First-principles data

We ran HSE06 hybrid DFT on tetragonal Ag₂CdGeS₄ (space group I4̄) and found that its calculated band-gap energy is 1.95 eV. As measured, Ag2CdGeS4 (orthorhombic, Pna2_1, Pna21) has a band gap of 2.32 eV.

We ran DFT (PBEsol) on trigonal silver hexafluorotitanate (Ag₂TiF₆) (space group P3̄1m) (remark: without LO-TO splitting) and found that its top zone-centre optical mode is 580 cm⁻¹.

When trigonal TiWS₃Se (space group P3m1) is calculated with rVV10, the density of states within about 0.2 eV of the Fermi energy is 0.421 states/eV per atom, the G_Hill is 26.75 GPa, the Young's modulus (Voigt–Reuss–Hill average) is 68.49 GPa, the elastic modulus C11 is 171.1 GPa, the elastic modulus C12 is 51.48 GPa and the elastic modulus C13 is 12.77 GPa.

When cubic IrNi₇ (space group Fm3̄m) is calculated with r2SCAN meta-GGA, the density of states within about 0.2 eV of the Fermi energy is 1.238 states/eV per atom, the spin polarisation in the vicinity of the Fermi level is -70.55 % and the maximum local spin moment is 0.920 μB.

We ran DFT (PBEsol) on orthorhombic GaAlBSb₃ (space group Imm2) and found that its Debye temperature from elastic constants is 296.2 K.

When ZrTeS4 (space group P2/m) (+3.6% shear strain between [100] and [010]) is calculated with rVV10 (remark: without LO-TO splitting), the top zone-centre optical mode is 302 cm⁻¹.

When tetragonal EuBi₂O₄I (space group P4/mmm) is calculated with DFT (PBEsol), the magnetic moment is 0.75 μB/atom.

We ran SCAN+rVV10 on tetragonal ScPtCuZn (space group I4̄m2) (at the lattice parameters of ScPtPdZn) and found that its density of states within about 0.2 eV of the Fermi energy is 0.561 states/eV per atom and its mean Fermi speed is 4.560 10⁵ m/s.

We ran DFT (PBEsol) on Ga4AlP3As2 (space group R3m) (+3% biaxial strain in the (10-10) plane) and found that its strain energy is 18.57 meV/atom and its average in-plane stress (σxx + σyy)/2 (tensile > 0) is 4.505 GPa.

When trigonal InSbSSe₂ (space group P3m1) is calculated with r2SCAN+D3(BJ), the calculated minimum direct energy gap is 0.697 eV.

When V7Cr (space group P-4m2) is calculated with DFT (PBEsol), the density of states within about 0.4 eV of the Fermi energy is 1.323 states/eV per atom, the G_Hill is 27.36 GPa, the Young's modulus (Voigt–Reuss–Hill average) is 78.55 GPa, the highest Γ-point phonon frequency of the simulation cell is 316.7 cm⁻¹, the alloy formation energy referenced to the Pm3̄n phases of chromium and vanadium is 0.940 meV/atom and the Hill-averaged Poisson ratio is 0.436.

When monoclinic ordered Sn₀.₅Ge₀.₅S₀.₂₅Te₀.₅Se₀.₂₅ (space group Pm) is calculated with r2SCAN meta-GGA (remark: doubtful: it includes the strain energy of another functional's geometry), the formation energy from the elements is -0.21 eV/atom.

We ran r2SCAN+SOC on Sr2Zn4GaSnGe2 (space group Amm2) and found that its volume is 21.2 Å3/atom.

We ran optB86b-vdW on Ti2Te (space group P63/mmc) and found that its density of states within about 0.2 eV of the Fermi energy is 0.709 states/eV per atom.

We ran HSE06 hybrid DFT on tetragonal ordered In₀.₅Ga₀.₂₅Al₀.₂₅N (space group P4̄2m) (-3% isotropic strain within the (001) plane) and found that its calculated minimum direct energy gap is 1.941 eV.

We ran HSE06+D3 on hexagonal boron tribromide (BBr₃) (space group P6₃/m) (remark: without LO-TO splitting) and found that its top zone-centre optical mode is 815 cm⁻¹.